First-principles data

CsCdInBr6 (P312) by r2SCAN+rVV10 → in-plane (ab) hole effective mass 3.0 m₀
MgScON (P4/mmm) by DFT (r2SCAN) → in-plane (ab) hole effective mass 0.26 m₀, c-axis hole effective mass 5.5 m₀
C6H8Cu2Mo3N6O10 (P-1) by r2SCAN+rVV10 → m_h* (7° from c) 28 m₀
Cs3Pm2TbSe6 (C2/m) by r2SCAN+rVV10 → m*_h,a 0.57 m₀, b-axis hole effective mass 0.58 m₀, out-of-plane hole effective mass (⊥ ab) 3.7 m₀